Calculated properties

rev-vdW-DF2//r²SCAN+rVV10 run on ZrCp(NMe2)3 adsorbed on Si(100)-(2×1), with one OH and one H on each dimer, and every OH on the same side of the row, coverage 0.85 per nm², intact (remark: not checked against measurements; at best metastable, as a reacted form is lower in r2SCAN+rVV10) finished: E_ads (negative for stable adsorption) = -1.00 eV
RPBE-D3//r²SCAN+rVV10 run on OH on am-SiO2 with a surface Si-CH3 concentration of 4.1×10¹⁴ cm⁻², coverage 0.69 × 10¹⁴ cm⁻², molecular state (remark: not checked against measurements; one small patch, and a learned potential made the glass; at best metastable, as a reacted form is lower in r2SCAN+rVV10; a bond of the surface opens) finished: E_ads (negative for stable adsorption) = -1.46 eV
ωB97M-V//r²SCAN+rVV10 run on NbCl5 adsorbed on fluorinated monoclinic HfO2(-111), with 18.3 F per nm², coverage 0.76 per nm², intact (remark: not checked against measurements; partly dissociated, with a bond stretched by over 18%; the surface is metastable, as it has a lower form; a bond of the surface opens) finished: E_ads (negative for stable adsorption) = -1.33 eV
ωB97M-V//r²SCAN+rVV10 run on HNEtMe adsorbed on bare α-Al2O3(0001), coverage 0.73 × 10¹⁴ cm⁻², molecular state finished: E_ads (negative for stable adsorption) = -2.29 eV